* ScMnGa2 intermetallic (#63): r2SCAN+SOC orbital moment μL of Sc for spins parallel to the a axis -0.003 Bohr magnetons, orbital moment μL of Mn for spins parallel to the a axis 0.010 Bohr magnetons, orbital magnetic moment of scandium with spins along c -0.001 Bohr magnetons, orbital magnetic moment of manganese with spins along c 0.011 Bohr magnetons
* Bi4Te3Se3 (#160), holes: HSE06+SOC thermopower at 900 K for a doping level of 1e+18 cm⁻³ -7 μV K⁻¹, thermopower at 900 K for a doping level of 1e+19 cm⁻³ 35 μV K⁻¹
* C30H38N6O2 (#2): r2SCAN+rVV10 shifted to the HSE06 gap optical constant n at 589 nm 1.24
* Co3Ni4 intermetallic (#139): r2SCAN+SOC magnetic anisotropy energy density 0.34 MJ/m³, magnetic anisotropy energy (MAE) 0.023 meV per magnetic atom, μ₀H_a 0.66 T, hardness parameter κ 0.50, upper limit of the energy product 338 kJ/m³
* tin vanadium oxide SnV2O6 (#162): HSE06 hybrid DFT maximum magnitude of the atomic-sphere moment μ(V) 0.77 Bohr magnetons
* Pd14PtBi intermetallic (#38): r2SCAN meta-GGA Vzz(Pt) 11.7 ×10²¹ V/m², Pt-site field-gradient asymmetry parameter 0.14, Bi-site field-gradient asymmetry parameter 0.11
* WSe2 monolayer/Ag(100) interface: r2SCAN+rVV10 vacuum-level shift ΔE_vac upon sheet adsorption -0.162 eV
* platinum silver gold boride Pt6AgAuB2 (#191): r2SCAN meta-GGA Vzz(Pt) -7.29 ×10²¹ V/m², Pt-site field-gradient asymmetry parameter 0.47, Vzz(Au) 5.72 ×10²¹ V/m², Au-site field-gradient asymmetry parameter 0.00
* Al11O15N (#1), sulfur-on-nitrogen substitution (SN), at the chemical potential limit most favorable to the defect: r2SCAN with HSE06 band edges (remark: further charges may be stable) ΔHf (EF = E_VBM + Eg/2) 1.79 eV
* half-Heusler FeTaSb (#216), holes: HSE06+SOC thermopower at room temperature for a doping level of 1e+18 cm⁻³ 664 μV K⁻¹, thermopower at room temperature for a doping level of 1e+19 cm⁻³ 466 μV K⁻¹, thermopower at room temperature for a doping level of 1e+20 cm⁻³ 270 μV K⁻¹, thermopower at room temperature for a doping level of 1e+21 cm⁻³ 102 μV K⁻¹
* Ca2CrN2 (C2/m): r2SCAN meta-GGA antiferromagnetic ordering temperature 69 K, Weiss temperature θW -122 K, lowest magnon velocity 26 km/s
* VPd9Ag2 intermetallic (#123): r2SCAN+SOC magnetic anisotropy energy density 0.11 MJ/m³, magnetic anisotropy energy (MAE) 0.12 meV per magnetic atom
* La3Au2Ga9 intermetallic (#71), Au-197 Mossbauer data: r2SCAN meta-GGA Au quadrupole splitting 0.12 mm/s, Vzz(Au) 1.16 ×10²¹ V/m², Au-site field-gradient asymmetry parameter 0.21
* Hf2RhIr (Pmmn), 193Ir Mössbauer spectrum: r2SCAN meta-GGA Ir quadrupole splitting 0.57 mm/s, Vzz(Ir) 3.66 ×10²¹ V/m², Ir-site field-gradient asymmetry parameter 0.20
* Al0.7Sc0.3O1.29N0.14–Ga2AsP interface: r2SCAN meta-GGA (remark: a learned potential made the glass; this method failed its lab check) insulator mass density ρ 3.286 g cm⁻³, high-frequency dielectric constant of the insulator 3.414
* Cr2MnFeAl2 intermetallic (#99): r2SCAN+SOC orbital magnetic moment of manganese with spins along c 0.009 Bohr magnetons, orbital magnetic moment of iron with spins along c 0.041 Bohr magnetons, orbital moment μL of Mn with magnetisation parallel to [1 −1 0] 0.013 Bohr magnetons, orbital moment μL of Fe with magnetisation parallel to [1 −1 0] 0.044 Bohr magnetons